Computed values

1. Bi2Ti2O7 (space group C2/m, monoclinic): DFT-PBEsol lowest Γ-point phonon frequency excluding acoustic modes (imaginary reported as negative) 73.50 cm^-1
2. PdAsO4 (space group I41md), (110) surface, 9.2 Å film: DFT (LDA) (remark: doubtful: it includes the strain energy of another functional's geometry) E_surf 0.87 J/m²
3. ScZr9In2 (space group P4/mmm, tetragonal), Cd_In, 1 out of 8: DFT-r2SCAN unit-cell parameter a 4.487 Å, lattice parameter c 13.53 Å, average of the 12 shortest interatomic distances from the doping site 3.172 Å, relative change in volume per atom -0.111 %
4. YScCu (space group P4/nmm, tetragonal): r²SCAN+SOC density of states within about 0.4 eV of the Fermi energy 1.076 states/eV per atom